Computed values

Within RPBE on rescaled r2SCAN geometries, vacancy-trapped iodine in cubic Rh (Fm-3m) (remark: not checked against measurements; the small cell strains the interstitial, raising its energy) is found to have a base-10 logarithm of the number of vacancies per host atom needed to bind half of the iodine atoms at 100 °C of -95.5, a base-10 logarithm of the number of vacancies per host atom needed to bind half of the iodine atoms at 400 °C of -52.9 and a base-10 logarithm of the number of vacancies per host atom needed to bind half of the iodine atoms at 800 °C of -33.1.